First-principles data

Within HSE06 ΔSCF on r2SCAN geometries, a vacancy–Y defect pair (V_O–Y_Zr) in zircon-type ZrSiO4 (charge +1, atom: Y with 7 O at 2.15 to 2.38 Å, part of the defect) (remark: such values missed their lab check, which had only other elements) is found to have a core-level Y 3d binding-energy shift (relative to Y on Zr's site at charge -1) of 0.99 eV.
Y on La's site next to interstitial O in hexagonal La2O3 (P-3m1) (charge -2, on the O site with 4 La at 2.37 to 2.45 Å, atom: Y with 5 O at 2.21 to 2.33 Å, part of the defect) was studied in PBEsol ΔSCF on r2SCAN geometries (remark: such values missed their lab check, which had only other elements), where its core-level Y 3d binding-energy shift (relative to Y on La's site at charge 0) equals -0.56 eV.
A H–Y defect pair (H_i–Y_Ge) in α-quartz germanium dioxide (No. 152) (charge 0, atom: Y with 4 O at 2.07 to 2.30 Å, part of the defect) was studied in r2SCAN ΔSCF (remark: such values missed their lab check, which had only other elements), where its core-level Y 3d binding-energy shift (relative to Y on Ge's site at charge -1) equals 1.24 eV, its initial-state part of the Y 3d shift (relative to Y on Ge's site at charge -1) equals 1.23 eV and its final-state (screening) part of the Y 3d shift (relative to Y on Ge's site at charge -1) equals 0.01 eV.
A Bi substitutional on Y in cubic yttrium oxide (charge +2, on the Y site with 6 O at 2.28 Å, atom: Y with 6 O at 2.21 to 2.42 Å, 3.6 Å from the defect) was studied in HSE06 ΔSCF on r2SCAN geometries (remark: such values missed their lab check, which had only other elements), where its core-level Y 3d binding-energy shift (relative to the same site in the perfect crystal) equals 0.71 eV and its core-level Y 3d binding-energy shift (relative to the mean over Y's sites in the perfect crystal) equals 0.68 eV.
Within PBEsol ΔSCF on r2SCAN geometries, an Y–Y defect pair (Y_Zr–Y_Zr) in HfZrO4 (HZO) (No. 7) (polar orthorhombic phase, Hf and Zr in alternate (001) planes, charge 0, atom: Y with 8 O at 2.11 to 2.91 Å, part of the defect) (remark: such values missed their lab check, which had only other elements) is found to have a core-level Y 3d binding-energy shift (relative to Y on Hf's site at charge -1) of 0.27 eV.